Computed values

Task: estimate the DFT (PBE) result for Al substituting for Si (next to 5 Co, 3 Ni, 2 Si and 2 Ti) in TiCo2NiSi2 in Pmc21 (12.5% Al).
Answer: density of states within about 0.4 eV of the Fermi level 0.678 states/eV per atom

Q: What does DFT-LDA give for a neutral Ta vacancy in theta-TaN in P-6m2 (36-atom cell)?
A: The density of states within about 0.4 eV of the Fermi level is 0.194 states/eV per atom.

Task: estimate the MS2 result for Be4NiSi in F-43m (remark: doubtful).
Answer: density of states within about 0.4 eV of the Fermi level 0.244 states/eV per atom

Task: estimate the r2SCAN meta-GGA result for η2-CuAl.
Answer: density of states within about 0.4 eV of the Fermi level 0.200 states/eV per atom

Q: What does DFT (PBEsol) give for ordered ScNbAl1.5Ga0.5Sb2 in Cm, no. 8?
A: The density of states within about 0.4 eV of the Fermi level is 0.437 states/eV per atom and the energy of mixing from ScNbGa2Sb2 and ScNbAl2Sb2 in the Amm2 structure is 16.01 meV/atom.

Q: What does DFT (PBE) give for a substitutional In impurity at the Sn site in zinc-blende Sn0.5Ge0.5 (dopant: In, 25%)?
A: The density of states within about 0.4 eV of the Fermi level is 0.324 states/eV per atom.

Q: What does DFT (PBEsol) give for a neutral Ni vacancy in NiAl2 in P-3m1 (27-atom cell)?
A: The density of states within about 0.4 eV of the Fermi level is 0.463 states/eV per atom.

Task: estimate the DFT (PBE) result for the neutral Y self-interstitial in ZnPtY2 in P4/mmm, no. 123 (calculated in a cell of 32 atoms).
Answer: density of states within about 0.4 eV of the Fermi level 0.674 states/eV per atom

Q: What does DFT (PBE) give for MoTiN2 in P63/mmc, no. 194?
A: The density of states within about 0.4 eV of the Fermi level is 0.525 states/eV per atom.

Task: estimate the DFT (PBEsol) result for L12 Ag3Au in Pm-3m.
Answer: density of states within about 0.4 eV of the Fermi level 0.270 states/eV per atom and energy of mixing from Ag and Au in the Fm-3m structure -45.24 meV/atom

Task: estimate the DFT (PBEsol) result for a substitutional Pt impurity at the Co site in NiCoFe in I4mm, no. 107 (1-in-9 replacement).
Answer: density of states within about 0.4 eV of the Fermi level 1.091 states/eV per atom, spin polarisation near the Fermi level -49.60 %, net spin moment of the cell 42.2 μB and largest spin moment on one atom 2.580 μB

Q: What does DFT (PBEsol) give for RuHf in R-3m, no. 166?
A: The density of states within about 0.4 eV of the Fermi level is 0.260 states/eV per atom, the Drude plasma energy (mean over directions) is 4.527 eV, the Drude plasma energy (in the basal plane) is 4.537 eV, the Drude plasma energy (along c) is 4.508 eV, the resistivity times mean free path, ρλ (mean over directions) is 19.75 10⁻¹⁶ Ω m² and the resistivity times mean free path, ρλ (in the basal plane) is 19.64 10⁻¹⁶ Ω m².

Task: estimate the r2SCAN meta-GGA result for RuCo in P4/mmm, no. 123.
Answer: density of states within about 0.4 eV of the Fermi level 1.187 states/eV per atom and spin polarisation near the Fermi level -18.17 %

Q: What does DFT (PBEsol) give for a neutral H interstitial in Y3Au2 in P4/mbm (30-atom cell)?
A: The density of states within about 0.4 eV of the Fermi level is 1.023 states/eV per atom.

Q: What does DFT (PBEsol) give for a substitutional Ti impurity at the Hf site in C14 Al2Hf (1-in-12 replacement)?
A: The density of states within about 0.4 eV of the Fermi level is 0.371 states/eV per atom.

Task: estimate the DFT (PBE) result for a neutral C interstitial in Pt in I4/mmm (under -1% of biaxial strain in the (001) plane, 27-atom cell) (remark: doubtful).
Answer: density of states within about 0.4 eV of the Fermi level 1.364 states/eV per atom